Computed values

## HfO₂ on Si(001) with an interfacial SiO₂ layer, added F atom (bonded to 1 Si at 1.60 Å; 0.8 Å into the amorphous SiO2 from the Si/SiO2 interface at the channel's lower face) at a Si dangling bond (backed by two Si and one O) with added F (charge 0; 0.1 Å into the amorphous SiO2 from the Si/SiO2 interface at the channel's lower face) in a stack
r2SCAN ΔSCF on HSE06 geometries results
remark: atoms' shifts narrowly missed their lab check; one small model of the interface
F 1s BE (vs. Si VBM, calibrated to one measured peak): 685.70 eV

## ScAl (Pm-3m), free-standing 0.24 nm thick (110) film, 1 atomic layer
r²SCAN results
remark: not checked against measurements; the relaxation wasn't fully converged; magnetic here, unlike the bulk, perhaps spuriously
per-atom excess energy E_exc vs. bulk (0 K): 1.398 eV/atom
effective surface energy γ_eff at 0 K (excess energy per nominal area): 1.39 J/m²

## a Si dangling bond (backed by three O) near the interface of SiO2 on Si(110), 4.3 Å into the amorphous SiO2 from interface 2, total charge 0, reaction: Si• + H2O → Si-OH + H
r²SCAN results
remark: one path at one site in one model; an end point may not be fully relaxed; not checked against measurements
EIS − E(DB⁰) − E(H₂O, gas): -0.12 eV

## SiHCl₃ adsorbed on a CoSi(100) surface terminated by cobalt and silicon and already carrying 1.9 cyclopentadienyl ligands per square nanometer, 1.56 nm² cell
optB88-vdW//rev-vdW-DF2 results
remark: the same calculation in rev-vdW-DF2 missed its lab check on clean surfaces
adsorption energy (negative values indicate binding): -0.80 eV

## SiHI2 adsorbed on Si-terminated PtSi(011) (axes b < a < c) precovered with 4.4 PF3 per nm², 1.58 nm² cell
r2SCAN+rVV10//rev-vdW-DF2 results
remark: the same calculation in rev-vdW-DF2 missed its lab check on clean surfaces; the layer rearranges into a lower form than its reference; an adsorbed state may be short-lived; the search may have missed a lower arrangement of the layer
formation energy referenced to gas-phase HI, SiH₄ and H₂: -2.36 eV
ΔE_ads relative to the clean surface (positive = weaker adsorption): 0.50 eV

## clean Ru(0001), band of the bend of CH bonded to two C and two Ru (mixed with the bend of CH bonded to two C and Ru; skeletal bend at CH bonded to two C and two Ru; the lower in wavenumber of 2 such; one mode per cell) at the reacting site before the step C5H5* → C5H4* + H* (earlier: Cp is adsorbed alone), 1.0 nm² cell
GGA-PBEsol results
remark: such values missed their lab check in r2SCAN+rVV10
vibrational frequency in the harmonic approximation: 758 cm^-1

## cubic yttrium oxide (Ia-3), nitrogen incorporated on the oxygen sublattice (NO), net spin 2 μB at charge +3 and 1 μB at charge +2
HSE results
remark: it has rearranged away from the named sites; one charge is never the lowest (negative U)
generalised configuration coordinate offset ΔQ between the +3 and +2 charge states: 2.51 amu^½ Å
maximum displacement of any atom between the q = +3 and q = +2 geometries: 0.17 Å

## clean Si(100) surface with the p(2×2) buckled-dimer reconstruction, one impact of a neutral 35 eV Ar atom, incident along the normal, aimed at a point 0.1 Å from the highest Si atom, on a line that passes 0.10 Å from Si at the top and 1.82 Å from Si 1.4 Å below the top, slab at 0 K, at the moment of the greatest force on the projectile
r2SCAN molecular dynamics results
remark: the slab is thin for this impact; one trajectory, not a mean
projectile depth below the topmost host atom (negative if above): -1.19 Å

## Fe_ad on free-standing ML h-BN
HSE results
remark: such sites, shapes and spins missed their lab check
total spin magnetization for charge state -1: 3 Bohr magnetons
dNN(Fe–B), q = -1: 2.27 Å
Bader partial charge on the Fe atom, cell charge -1: -0.36 e

## single Sb adatom on monolayer WSe₂
r2SCAN+rVV10 results
distance to the closest Se atom at the transition state for the easiest surface hop: 3.62 Å
Δz from the clean surface's topmost atom, at the saddle point of the hop with the lowest activation energy: 3.22 Å
Bader charge in the transition state (TS) of the easiest hop: 0.04 e
adatom local spin magnetic moment, magnitude, by Hirshfeld analysis at the saddle of the minimum-barrier hop: 2.72 Bohr magnetons

## ML MoS₂, one impact of a neutral 25 eV Ar atom, incident along the normal, aimed at a point 0.1 Å from the highest atom, which is S, on a line that passes 0.10 Å from S at the top and 1.73 Å from Mo 1.6 Å below the top, slab at 0 K
r²SCAN results
remark: not checked against measurements; one trajectory, not a mean
ΔE from the pre-impact slab and free projectile to the relaxed slab and everything that left it, at rest: 5.81 eV

## InGaZnO₄ (amorphous, low density, 4.75 g/cm³), O atom (bonded to 1 In and 3 Zn; 3.64 Å from the defect) at interstitial H (charge +1; as a hydroxyl; nearest metals Ga at 2.4 Å, Zn at 2.6 Å, In at 2.7 Å, Ga at 3.2 Å and Zn at 3.3 Å)
LAK on r2SCAN geometries results
remark: such values missed their lab check; a learned potential made the glass; includes a lasting rearrangement of the glass
¹⁷O C_Q: -2.73 MHz

## (305)/[010] STGB in C11b WSi₂
LAK + Landauer transport results
remark: the same calculation in r2SCAN missed its lab check on pure metals' clean boundaries; a lower structure may exist; sensitive to the cell, as the crystal has few channels
area-specific resistance: 13.1 fΩ m²
average probability of electron reflection: 65.7 %
area-normalised Landauer conductance, G/A: 0.05016 ×10¹⁵ S/m²

## [Sr(C₂O₄)(OH)(H₂O)₅]⁻ dissolved in water, distorted dodecahedral, singlet, ligand bound by 2 carboxyl O; ligand, in any protonation state: oxalate
ωB97M-V/SMD//B3LYP-D4 with no outer waters results
smallest Sr–O_carboxyl WBI: 0.05
largest Wiberg index of the Sr–O bonds to carboxyl donor atoms: 0.06
WBO(Sr–OH): 0.07
lowest Sr–OH2 Wiberg bond index: 0.03
highest WBI among the Sr–H2O bonds: 0.05

## wurtzite GaN (P63mc), Ir on Ga's site, charge 0, spin 1, about Cs symmetry, nucleus: Ga with 4 N at 1.94 to 1.97 Å, 3.26 Å from the atom with the most spin
DD-PBE0 on HSE06 geometries results
e²qQ/h for ⁶⁹Ga: 6.53 MHz
net unpaired spin inside the atomic Voronoi polyhedron: 0.004 electrons

## OH-terminated α-cristobalite SiO₂(101) with 4.9 single Si-OH groups per nm², band of the O-H stretch of hydrogen-bonded OH bonded to Si (one mode per cell) at the reacting site after the step O-H* + Hf(MeCp)2Me(OMe) → O-Hf(MeCp)2Me* + MeOH, 1.6 nm² cell
GGA-PBEsol results
remark: the product may have lower forms
mean bond length ⟨r⟩ of the stretching bonds: 0.989 Å

## adsorbed SiCl₄ on the Ni-terminated δ-phase Ni₂Si(100) slab (lattice parameters b < a < c) with a preadsorbed CO coverage of 5.7 nm⁻², 1.05 nm² cell
optB88-vdW//rev-vdW-DF2 results
remark: the same calculation in rev-vdW-DF2 missed its lab check on clean surfaces
adsorption energy (negative values indicate binding): -0.69 eV

## wurtzite AlN (P63mc), Li on Al's site next to Sc on Al's site, charge 0, spin 1, about Cs symmetry, nucleus: N with 4 Al at 1.88 to 1.90 Å, 2.92 Å from the atom with the most spin, mean of 2 alike
r2SCAN on HSE06 geometries results
¹⁴N quadrupole coupling constant e²qQ/h: 0.12 MHz
net unpaired spin inside the atomic Voronoi polyhedron: 0.043 electrons

## entrance-channel complex of the gas-phase WBr₅ + N₂H₄ → W(NH₂NH)Br₄ + HBr protolysis, doublet
ωB97M-V//ωB97X-D3(BJ) results
remark: not checked against measurements; strong spin-orbit coupling is left out
enthalpy relative to the separated reactants at 298 K: -125.4 kJ mol⁻¹

## monoclinic HfO2 (P21/c), Pd on Hf's site, charge -1, spin 1/2, about C1 symmetry, nucleus: O with 3 Hf at 2.07 to 2.18 Å and 1 Pd at 2.24 Å, 2.24 Å from the atom with the most spin
HSE results
isotropic hyperfine interaction with the oxygen-17 nucleus: -72.5 MHz
anisotropic ¹⁷O hyperfine coupling constant b (A∥ = a + 2b): -16.3 MHz
¹⁷O quadrupole coupling constant: -2.02 MHz
nuclear quadrupole coupling asymmetry η: 0.14
net unpaired spin inside the atomic Voronoi polyhedron: 0.102 electrons
s-orbital spin population in the atom's PAW sphere: 0.009 electrons

## InP(110)-supported Cu_3 cluster (bare support), lowest form found, unreacted with the surface
GGA-PBEsol results
remark: the same calculation in r2SCAN+rVV10 missed its lab check; an atom lies within the surface; may include a change of the surface itself; includes the cost of raising sunken adatoms to the surface; the intact adatom is only metastable; rests on an intact structure that is metastable against reacting with the surface; the flat form isn't level
Eb = [n E_adatom/slab − E_cluster/slab − (n − 1) E_slab]/n: 0.37 eV

## scission of the Si-N bond of Si(NH₂)(OH)₂-NH₂ (a Si3N4 model cluster) by H₂F₃⁻ in aqueous solution, 3 further explicit waters, etchant at 1 mol/L, associative path
ωB97M-V/SMD//B3LYP-D4 results
remark: this method missed its lab check; ωB97M-V's Si-N barriers are far below those from measured etch rates
ΔG‡ component at 25 °C from the electronic energy in vacuum: -22.4 kJ mol⁻¹
solvation part of ΔG_act (continuum model, T = 25 °C): 47.7 kJ mol⁻¹
zero-point component ΔE_ZPE of the Gibbs activation energy at 25 °C: 0.6 kJ mol⁻¹
ΔH_therm contribution to ΔG‡(25 °C): -4.1 kJ mol⁻¹
entropic component of the activation free energy (−TΔS, 25 °C): 11.1 kJ mol⁻¹

## outward hopping of atomic B at the Mo(100) facet, 1.3 B atoms/nm², from its most stable site up to 2.15 Å deep to that on the surface
r2SCAN+rVV10 + harmonic transition-state theory on rescaled rev-vdW-DF2 geometries and vibrations results
remark: not checked against measurements; a host atom moved far off its site; metastable, as a structure with a displaced host atom lies lower; the saddle leads to a state with a displaced host atom
log₁₀ rate constant (s⁻¹) at 200 °C: 7.2
log₁₀ rate constant (s⁻¹) at 300 °C: 8.2
log₁₀ rate constant (s⁻¹) at 400 °C: 9.0

## amorphous indium gallium zinc oxide with an atomic ratio of In:Ga:Zn = 2:3:1, O atom (bonded to 3 In and 1 Ga at 1.95 to 2.32 Å), defect-free, quenched sample 4
LAK on r2SCAN geometries results
remark: such values missed their lab check; a learned potential made the glass; the sign means little, as η is near 1
¹⁷O C_Q: 3.28 MHz